Ge, Sn on a lattice site next to N on a lattice site, at the measured lattice, charge -1, atom: N with 2 Ge at 1.91 Å and 1 Sn at 2.14 Å, part of the defect; PBEsol ΔSCF on r2SCAN geometries (remark: such values missed their lab check; one k-point can split like atoms by about 0.3 eV; less sure, as charge may have moved towards the hole); N 1s binding energy minus that of nitrogen substituting for germanium in charge state -1 -0.30 eV
amorphous SiO2 with 4.1 OH per nm², reaction O-H* + Mo(NMe2)4 → O-Mo(NMe2)3* + HNMe2 (Mo(NMe2)4 = tetrakis(dimethylamido)molybdenum) at a full inhibitor layer of (dimethylamino)trimethylsilane (bound by SiMe3(NMe2) + H* → SiC3H9* + C2H7N; 2.8 per nm²), 1.45 nm² cell; r2SCAN+rVV10 (remark: not checked against measurements; from a constrained structure, not a true saddle; one patch of a glass that a learned potential made; the slab has a lower form); apparent activation energy relative to the separated reactants 1.91 eV; activation barrier from the adsorbed state 2.42 eV
silicon-doped zinc blende GaN, 6.25% of cation sites, with vacancy compensation on 2.08% of cation sites, stress-free, one quasi-random Ga44Si3N48 cell; PBEsol (remark: not checked against measurements); ΔE relative to wurtzite 17.6 meV per formula unit
adsorbed Mo(CO)6 on bare W(110), coverage 0.88 per nm², intact; RPA@PBEsol//r2SCAN+rVV10 (remark: not checked against measurements; the RPA's k-mesh may be too coarse; at best metastable, as a reacted form is lower in r2SCAN+rVV10); adsorbate binding energy E_b (more negative = stronger binding) -4.21 eV